Computed values

Crystal, Symmetry, System, Theory, Remark, Result
"one iridium atom on an unsupported, defect-free monolayer of 1H-WS2", -, -, rev-vdW-DF2 on r²SCAN+rVV10 geometries, the same calculation in r2SCAN+rVV10 missed its lab check, "adsorption energy at the most stable site, relative to the isolated atom (positive = bound) 3.08 eV; relative energy of the permeation transition state (reference: isolated atom) 0.69 eV"
gallium phosphide, -, "substitutional B impurity at the P site (B_P), charge -2, defect conc. 1E20 cm-3, w/o free-carrier scattering", HSE06 (partly with r²SCAN force constants) + T-matrix and Boltzmann transport, the same calculation in r2SCAN missed its lab check on dopants that give free carriers, ⟨τ_ph-def⁻¹⟩ at 0.5 THz (mass difference only) 0.00072 ns⁻¹; ⟨τ_ph-def⁻¹⟩ at 1 THz (mass difference only) 0.012 ns⁻¹; ⟨τ_ph-def⁻¹⟩ at 1.5 THz (mass difference only) 0.067 ns⁻¹; ⟨τ_ph-def⁻¹⟩ at 2 THz (mass difference only) 0.25 ns⁻¹; ⟨τ_ph-def⁻¹⟩ at 3 THz (mass difference only) 2.4 ns⁻¹
gas-phase reaction MoF5(hmds) → MoF5 + hmds, -, hmds: bis(trimethylsilyl)amido, a collision-limit estimate on CCSD(T)//PBE0-D3(BJ), not checked against measurements, log10 of an upper bound on the high-pressure rate constant in s⁻¹ at 200 °C -6.8; log10 of an upper bound on the high-pressure rate constant in s⁻¹ at 300 °C -1.8; log10 of an upper bound on the high-pressure rate constant in s⁻¹ at 400 °C 1.7
the reaction MoO(OH)* → MoO* + OH* on Mo(111), -, -, rev-vdW-DF2, this method missed its lab check; no saddle was found on the path, "top of the proposed energy profile, referenced to the adsorbed reactant 0.67 eV"
a-Al2O3 with a surface OH coverage of 7.2 per nm², -, "pyridine adsorbed, 1.11 nm² supercell", r²SCAN+rVV10, includes a surface proton's move; one patch of a glass that a learned potential made; the slab has a lower form, "supercell dipole moment change due to adsorption, positive when the positive end points to the vacuum 0.65 e Å; ZPE correction to the adsorption energy 0.07 eV; harmonic entropy change of adsorption, ΔS_ads(250 °C, 1 bar) -170 J/(mol K)"
F on O's site in amorphous In-Ga-Zn oxide (In:Ga:Zn = 1:3:2), -, "at an O site originally bonded to Ga at 1.85 Å, In at 2.06 Å, In at 2.12 Å, Zn at 2.47 Å", DFT-r2SCAN, a learned potential made the glass; not checked against measurements; one site in one model, "O vacancy filling energy relative to ½F2 (q = 0 empty, q = +1 filled, E_F at the CBM, negative if exothermic) -4.06 eV; O vacancy filling energy relative to ½F2 (q = +2 empty, q = +1 filled, E_F at the CBM, negative if exothermic) -4.58 eV"
"Co native oxide surface model: wurtzite CoO(0001), 5.7 OH/nm², all bridging", -, "inhibitor layer of acetylacetone (enol) (bound by Hacac + OH* → C5H7O2* + H2O), 1.40 nm² supercell", optB88-vdW//r²SCAN+rVV10, r2SCAN+rVV10 missed its lab check on layers' densities and losses; this method nearly closes the oxide's gap, number of molecules per unit area at saturation (until sites run out or further molecules gain over 0.9 eV less than the first) 2.8 molecules per nm²
gaseous ethylene glycol, -, "O atom (bonded to H and C; O-C 1.42 Å), molecule in isolation", HSE06 ΔSCF on r²SCAN+rVV10 geometries, -, vacuum-referenced O 1s core-level binding energy calibrated against one experimental peak 538.63 eV; O 1s core-level shift with respect to O bound to 2 H atoms in gaseous H2O -1.27 eV
"gaseous bis(N,N'-diisopropylacetamidinato)magnesium (Mg(iPr-amd)2)", -, "N atom (bonded to 2 C and Mg; one of 4 alike), molecule in isolation", HSE06 ΔSCF on r²SCAN+rVV10 geometries, "its lab check passed, but lacked some of these elements", vacuum-referenced N 1s core-level binding energy calibrated against one experimental peak 402.60 eV; N 1s core-level shift with respect to N bound to 3 H atoms in gaseous NH3 -2.92 eV
anatase TiO2 supercell of 8 formula units with 2 Sc and 1 Mo substituting for Ti, -, "stress-free Cm structure, most stable atomic arrangement found", HSE06 on r²SCAN+rVV10 geometries, not checked against measurements, calculated energy band gap 3.29 eV
bare Ru(0001) slab, -, "reaction HfCp(NMe2)3 → Hf(C5H5)(NMe2)2* + NMe2* (HfCp(NMe2)3 = (cyclopentadienyl)tris(dimethylamido)hafnium) at a full inhibitor layer of trimethoxy(propyl)silane (bound by Si(nPr)(OMe)3 → SiC6H15O3* + ½ H2; 1.9 per nm²), 1.57 nm² supercell", r²SCAN+rVV10, "the inhibitors move aside, over an unknown barrier", Bader net atomic charge of the reacting Ru at the saddle point 0.14 e; Bader net atomic charge of the reacting Hf at the saddle point 2.26 e; Bader net atomic charge of the reacting N at the saddle point -1.09 e
amorphous InGaZnO4 cooled from the melt at 270 K/ps, -, "O atom (bonded to 1 In, 1 Ga and 1 Zn at 1.80 to 2.18 Å), sample 2, generated by quenching, no defect introduced", LAK on r²SCAN geometries, such values missed their lab check; a learned potential made the glass, C_Q(¹⁷O) 4.34 MHz
Ruddlesden-Popper Ba2HfO4, -, "(001) film at +2% biaxial strain, space group I4/mmm", DD-PBE0 on r²SCAN+rVV10 geometries, not checked against measurements; functionals give different space groups, calculated energy band gap 5.44 eV
wurtzite ZnO, P63mc, "vacancy of Zn next to interstitial H, charge 0, spin 1/2, about C1 symmetry, nucleus: O with 4 Zn at 1.95 to 1.99 Å, 3.02 Å from the atom with the most spin", DFT-HSE06, -, isotropic ¹⁷O HFCC -4.14 MHz; anisotropic part b of the ¹⁷O hyperfine interaction (A∥ = a_iso + 2b) -6.36 MHz; C_Q(¹⁷O) -0.69 MHz; electric field gradient asymmetry parameter 0.35; spin-up minus spin-down electron count in the atom's Voronoi cell 0.034 electrons; PAW-sphere s spin population of the atom 0.001 electrons
bare Cu(111) slab, -, "reaction [C6H4N3]* + Ru(tmm)(CO)3 → [C6H4N3]Ru(tmm)(CO)2* + CO (Ru(tmm)(CO)3 = tricarbonyl(trimethylenemethane)ruthenium) at a full inhibitor layer of benzotriazole (bound by benzotriazole → C6H4N3* + ½ H2; 4.7 per nm²), 1.48 nm² supercell, gas pressure 10 Pa", transition-state theory on rev-vdW-DF2//r²SCAN+rVV10, "not checked against measurements; from a constrained structure, not a true saddle; with estimated vibrations", log10 of the rate constant from the adsorbed state in s⁻¹ at 250 °C -27.6
α-calcium fluoride, -, "migration of the H interstitial, path: the lowest for long-range travel, charge +1", DFT-HSE06, not checked against measurements, "diffusion energy barrier 0.52 eV; migration volume (positive if pressure raises the barrier) 0.9 Å^3; minimum ∂E_m/∂ε_biax over orientations, (001) plane, tensile strain positive -15 meV/%; highest slope of migration energy vs. tensile biaxial strain in the (001) plane among hop orientations 10 meV/%; lower limit over orientations of the slope of hopping barrier versus tensile strain, uniaxial loading along [110] -24 meV/%; (∂E_m/∂ε)_max over orientations, uniaxial stress along [110], tension positive 17 meV/%"
gas-phase reaction Si(CH3)3(NHSi(CH3)3) + Si(OH)(OSiH3)3 → Si(CH3)3(OSi(OSiH3)3) + Si(CH3)3(NH2), -, second reactant: a molecular model of a lone silanol; surface modeled: silica, ωB97X-D3(BJ), -, "singlet TS entropy relative to isolated reactants (T = 298 K, p = 1 bar) -245.0 J/(mol K); ZPE correction to the singlet barrier height measured from the isolated reactants 13.6 kJ mol⁻¹"
LaF3(0001), -, "reaction La* + CO(g) → La(CO)* at a top La atom (originally bonded to 9 F), 1.33 nm² surface cell", ωB97M-V//r²SCAN+rVV10, not checked against measurements, reaction energy of the ligand's uptake -0.36 eV
gas-phase reaction MoOCl3 + SiH4 → Mo(O)HCl2 + SiH3Cl, -, -, transition-state theory on r²SCAN-D4//PBE0-D3(BJ), not checked against measurements, "log10(k′/s⁻¹), with k′ the pseudo-first-order rate constant at 100 Pa co-reactant and 200 °C -3.7; log10(k′/s⁻¹), with k′ the pseudo-first-order rate constant at 100 Pa co-reactant and 300 °C -2.6; log10(k′/s⁻¹), with k′ the pseudo-first-order rate constant at 100 Pa co-reactant and 400 °C -1.9"
clean TiSi2(001) with the C54 structure, -, "reaction Mo(MeCp)(CO)2(NO) → O* + C8H7MoNO2* (Mo(MeCp)(CO)2(NO) = dicarbonyl(methylcyclopentadienyl)(nitrosyl)molybdenum), 1.57 nm² supercell, gas pressure 10 Pa", transition-state theory on optB88-vdW//r²SCAN+rVV10, r2SCAN+rVV10 missed its lab check on sticking probabilities; other bonds change too; the adsorbed molecule has a nearly broken bond; the slab has a lower form, "lg(r_net / s⁻¹) per site, competing pathways excluded, T = 150 °C 4.2; lg(r_net / s⁻¹) per site, competing pathways excluded, T = 250 °C 4.2; lg(r_net / s⁻¹) per site, competing pathways excluded, T = 350 °C 4.1; lg(r_net / s⁻¹) per site, competing pathways excluded, T = 450 °C 4.1"
reaction Ni(tmeda)Cl2(g) + 2 SiH4(g) → NiSi(s) + tmeda(g) + SiCl2(g) + 4 H2(g), -, tmeda: tetramethylethylenediamine, CCSD(T) with measured sublimation enthalpies and rev-vdW-DF2's formation energy of the solid, -, ΔH_r at 298 K 0.15 eV
the gas-phase reaction Hf(OH)4 → Hf(OH)3 + OH, -, -, a collision-limit estimate on r²SCAN-D4//PBE0-D3(BJ), not checked against measurements, log10 of an upper bound on the high-pressure rate constant in s⁻¹ at 200 °C -41.2; log10 of an upper bound on the high-pressure rate constant in s⁻¹ at 300 °C -31.1; log10 of an upper bound on the high-pressure rate constant in s⁻¹ at 400 °C -24.1
AlF3 adsorbed on Al-terminated γ-TiAl(110), -, -, rev-vdW-DF2, this method missed its lab check, "E_ad (negative = bound) -2.18 eV; formation energy with Al(s), HF(g) and H2(g) as reference states -5.90 eV"
amorphous InZnO_x (In/Zn = 1/1), -, nearest metal to an H on metal at an O vacancy holding one H (charge +1), HSE06 ΔSCF on r²SCAN geometries, "not checked against measurements; a learned potential made the glass; without the cell's charged background, about 0.2 eV higher per unit of positive charge; some sites include a lasting rearrangement of the glass", "mean In 3d core-level binding-energy shift over 6 In sites (relative to the In mean in the defect-free film) 0.16 eV; In 3d XPS binding-energy shift from the element's average in the defect-free film (lowest of 6 sites occupied by In) -0.16 eV; shift in In 3d core-electron binding energy (ΔCEBE) from the In average of the film without defects, maximum of 6 indium sites 0.65 eV; mean Zn 2p core-level binding-energy shift over 6 Zn sites (relative to the Zn mean in the defect-free film) 0.28 eV; Zn 2p XPS binding-energy shift from the element's average in the defect-free film (lowest of 6 sites occupied by Zn) 0.12 eV; shift in Zn 2p core-electron binding energy (ΔCEBE) from the Zn average of the film without defects, maximum of 6 zinc sites 0.47 eV"
Mo(C6H6)2 on the hydroxylated (-111) facet of monoclinic-phase HfO2 bearing both terminal (2.3 nm⁻²) and bridging (2.3 nm⁻²) OH, -, molecularly adsorbed at 0.76 per nm², HSE06-D3//r²SCAN+rVV10, not checked against measurements, "energy of adsorption, negative when adsorption is favorable -0.96 eV"
gas-phase dissociative electron attachment e⁻ + AsH(vinyl) → As(vinyl) + H⁻, -, -, PBE0-D3(BJ)//ωB97X-D3(BJ), not checked against measurements, thermochemical onset at 0 K 2.27 eV
amorphous oxide with a metal composition of In:Ga:Zn = 2:2:1, -, "H atom (of a hydroxyl; nearest O at 0.978 and 2.04 Å; its O has Ga at 1.87 Å (which has 4 O), In at 2.21 Å (5 O)) at interstitial H (charge -1; as a hydroxyl; nearest metals Ga at 2.5 Å, In at 2.7 Å, Ga at 3.2 Å, In at 3.2 Å and Ga at 3.5 Å)", HSE06 on r²SCAN geometries, "such values missed their lab check, which had only other elements; a learned potential made the glass; it may ionize in a larger cell; metals trap two of the electrons, and in HSE06 such forms are almost never as stable as charge +1; includes a lasting rearrangement of the glass", electric quadrupole coupling constant C_Q of the ²H nucleus 0.261 MHz; quadrupolar asymmetry parameter η_Q 0.05
a 4-layer stack of BN in Ab Ca Ab Bc stacking, -, "sites lettered from the bottom, anions in capitals", rev-vdW-DF2, not checked against measurements, valence band edge E_v relative to the vacuum above the top surface -5.810 eV; CBM vs. vacuum (top surface) -1.577 eV
Si–N bond scission by NH4⁺/HF2⁻ in water for the SiF3-N(SiH3)2 cluster model of silicon nitride, -, "associative mechanism, 3 additional explicit waters, preformed etchant complex at 1 mol/L", r²SCAN-D4/SMD//B3LYP-D4, "this method missed its lab check; rough, as its top isn't a saddle; ωB97M-V's Si-N barriers are far below those from measured etch rates", ΔG‡ at 25 °C (maximum rise in G from the reactants or any prior minimum) 28.8 kJ mol⁻¹; log10(k_Eyring/s⁻¹) per bond at 25 °C with 1 mol/L pre-associated etchant 7.8
Gd substituting for Hf paired with an O vacancy at the 180° domain wall on (010) in polar orthorhombic (Pca2₁) HfO2, -, "wall without tetragonal-mode reversal or polar-layer shift, moving with O kept inside its metal tetrahedron, one q = +1 complex per 53 Å² of wall, located at (0, 0, 0) and (0.25, -0.25, 0.25) in the non-polar parent cell, 3-fold O site", PBEsol on r²SCAN+rVV10 geometries, not checked against measurements, total barrier to moving the same area of domain wall with no defect present 0.234 eV
N dangling bond (backed by three Ga) near the interface of Si3N4 on the polar faces of Al0.25Ga0.75N, -, "1.0 Å from the Si3N4/N-face Al0.25Ga0.75N(000-1) interface (interface 2), on the Al0.25Ga0.75N side", DFT-HSE06, one site in one model; this method failed its lab check on Si and SiC, "position of the vertical 0 → -1 level above the top of the valence band of Al0.25Ga0.75N 2.30 eV; reorganization energy in the final charge state, q = 0 → -1 0.71 eV; position of the vertical -1 → 0 level above the top of the valence band of Al0.25Ga0.75N 0.96 eV; reorganization energy in the final charge state, q = -1 → 0 0.63 eV; ΔQ = (Σ m_i ΔR_i²)^½ between charge states 0 and -1 1.9 amu^½ Å"
gaseous InMe2(OH2)⁺, -, "singlet, cation of: aquadimethylindium", ωB97X-D3(BJ), -, In–C distance (center to ligand) 2.089 angstrom; In-O internuclear distance 2.332 angstrom; angle subtended at In by two C atoms 167 deg; ∠C–In–O 96 deg